r²SCAN predicts that a neutral Sn-on-Sc antisite in YScSn (space group P4/nmm) (24-atom cell, from the pure elements) has a formation energy E_f of 0.31 eV.